First-principles data

a single Ru adatom on Rh(111) with a quarter monolayer of I; transition-state theory on r2SCAN+rVV10 (remark: not checked against measurements; the adatom is metastable, as it's lower once it enters or rearranges the surface; functionals disagree on its spin; the slab's magnetism may be an artefact; the added element's arrangement is assumed; the prefactor is assumed, and may be tenfold off); k<sub>hop</sub> per path along the easiest direction (T = 25 °C): 2.9e+07 s⁻¹; k<sub>hop</sub> per path along the easiest direction (T = 100 °C): 4.3e+08 s⁻¹; k<sub>hop</sub> per path along the easiest direction (T = 250 °C): 1e+10 s⁻¹; k<sub>hop</sub> per path along the easiest direction (T = 400 °C): 6.1e+10 s⁻¹
unsupported (101) nanosheet comprising 5 cationic layers of t-Hf<sub>0.5</sub>Zr<sub>0.5</sub>O<sub>2</sub> (P42/nmc), indexed with a = 3.6 Å, b = 3.6 Å, c = 5.2 Å, alternating Hf/Zr layers, coverage of 4 HF per 45 Å² surface cell on each side; LDA on r2SCAN+rVV10 geometries (remark: not checked against measurements); polymorph energy of the bulk from which the slab was cut, measured from the monoclinic (P21/c) bulk: 84.7 meV per cation
W-terminated WC-type WC(0001) / hcp Ru(0001) junction, bottom-up sequence, lattice matching 13:16 (surface cells), largest strain 1.5%, in-plane rotation of close-packed rows 14° per successive crystal; r²SCAN (remark: this method missed its lab check; an idealized interface); work of adhesion per unit area for ruthenium atop WC: 5.07 J/m^2
reaction Co(Me-amd)* → Co(CH3NC(CH3)NCH2)* + H* on Co/Si-terminated CoSi2(110), Me-amd: N,N'-dimethylacetamidinate; r2SCAN+rVV10//rev-vdW-DF2 (remark: the same calculation in rev-vdW-DF2 missed its lab check); forward barrier E<sub>a</sub>,fwd, referenced to the adsorbed reactant: 0.77 eV
clean (100) surface of tungsten, one impact of a neutral 15 eV He atom, 0° off-normal, 0 K slab, initial line of flight 1.41 and 1.74 Å from two W atoms of the top layer, depth z positive into the slab from the outermost host atom; r2SCAN molecular dynamics (remark: one trajectory, not a mean); projectile kinetic energy E<sub>k</sub> at time 17.5 fs: 0.17 eV; projectile kinetic energy E<sub>k</sub> at time 18.6 fs: 2.06 eV; projectile kinetic energy E<sub>k</sub> at time 25.7 fs: 8.66 eV; projectile kinetic energy E<sub>k</sub> at time 31.4 fs: 12.52 eV; projectile kinetic energy E<sub>k</sub> at time 34 fs: 12.88 eV; projectile kinetic energy E<sub>k</sub> at time 39.2 fs: 13.03 eV
gas-phase dissociative ionization e⁻ + GeF4(NHMe2) → GeF3(NHMe2)⁺ + F + 2 e⁻; ωB97M-V//ωB97X-D3(BJ) (remark: not checked against measurements); thermochemical onset at 0 K: 11.79 eV
amorphous Ga-Zn oxide (Ga:Zn = 1:1), Zn atom (bonded to 4 O; 3.83 Å from the defect) at an O vacancy holding one H (charge +1; as H on metal; the missing O was bonded to 3 Ga; nearest metals Ga at 1.7 Å, Ga at 2.0 Å, Ga at 2.7 Å, Zn at 3.2 Å and Zn at 3.2 Å); HSE06 on r2SCAN geometries (remark: such values missed their lab check; a learned potential made the glass); ⁶⁷Zn quadrupolar coupling constant C_Q: -25.5 MHz
bare Ru(0001), bis(2,4-dimethylpentadienyl)ruthenium adsorbed on a full inhibitor layer of (dimethylamino)trimethylsilane (bound by SiMe3(NMe2) → SiC5H14N* + ½ H2; 1.9 per nm²), 1.57 nm² cell, gas at 10 Pa; transition-state theory on optB88-vdW//r2SCAN+rVV10 (remark: not checked against measurements; with estimated vibrations); log10 θ<sub>eq</sub> of the intact molecule at 250 °C, neglecting reactions: -9.9
B(CF<sub>3</sub>)Cl<sub>2</sub>⁻(g) → B(CF<sub>3</sub>)Cl(g) + Cl⁻(g); ωB97M-V//ωB97X-D3(BJ) (remark: not checked against measurements); dissociation energy at 0 K: 2.75 eV
gas-phase reaction ZrCl3(NEtMe) → ZrHCl3 + MeN=CHMe; PBE0-D3(BJ); magnitude of the imaginary vibrational frequency at the first-order saddle point: 205 cm^-1; length of the C-H bond being cleaved at the first-order saddle point: 1.914 Å; length of the Zr-N bond being cleaved at the first-order saddle point: 2.286 Å; Zr···H separation in the TS structure for the nascent bond: 1.886 Å
the intermediate in the aqueous cleavage of the Si-O bond of Si(OCH3)2(CH2CH2CH3)-OCH3 by acid hydrolysis with H3O⁺, 3 further explicit waters, etchant at 1 mol/L, associative path; at this point: adduct; B3LYP-D4/C-PCM; Si–O(leaving group) distance: 2.174 Å
chlorine substituting for oxygen in amorphous InGaZnO<sub>4</sub> with a low density of 5.24 g/cm³, E<sub>F</sub> = E<sub>C</sub>, μ = ½E(Cl<sub>2</sub>) and ½E(O<sub>2</sub>), site with original d(O–Ga) = 1.82 Å, d(O–Zn) = 1.90 Å, d(O–In) = 2.11 Å; DD-PBE0 (remark: a learned potential made the glass; not checked against measurements; one site in one model); charged-state formation energy (q = +1): 2.32 eV
second transition state in the aqueous oxidation of the Si-Ge bond of SiHF2-GeH3 (a cluster model of SiGe) by H2O2, 3 further explicit waters, etchant at 1 mol/L, multistep oxidation; at this point: Ge-O forms, Si-Ge breaks, O-O breaks and H transfer; ωB97M-V/SMD//B3LYP-D4; Wiberg bond index of the Si–Ge bond to the leaving group: 0.68; IAO charge on the central Si atom: 1.45 e; IAO charge q(Ge) of the leaving atom: 0.11 e
1H-MoTe<sub>2</sub> monolayer, free-standing, with one top-side Te point vacancy and one Co atom, adsorbed state reached from the upper face, periodic substrate layer of 62 atoms; r2SCAN+rVV10; highest occupied level relative to vacuum on the atom side: -5.02 eV; LUMO level, with the atom-side vacuum level as zero: -4.22 eV
the gas-phase dissociative ionization e⁻ + Ti(vinyl)4 → Ti(vinyl)3 + C2H3⁺ + 2 e⁻; B2GP-PLYP-D3(BJ)//ωB97X-D3(BJ) (remark: not checked against measurements); thermochemical onset at 0 K: 11.42 eV
freestanding polar orthorhombic (Pmn2_1) HfO<sub>2</sub> (011) slab with 5 cation layers, indexed on a 3.4 × 5.1 × 3.8 Å cell, with 4 H2O taken up on each face per 43 Å² cell, faces named by its polarization as cut; r2SCAN on r2SCAN+rVV10 geometries (remark: the same calculation in r2SCAN+rVV10 missed its lab check; the film left that phase as it relaxed, and what it became depends on the search; rough, as the bare film leaves this phase); [E(slab + n H<sub>2</sub>O) − E(bare slab) − n E(H<sub>2</sub>O)]/n: -1.119 eV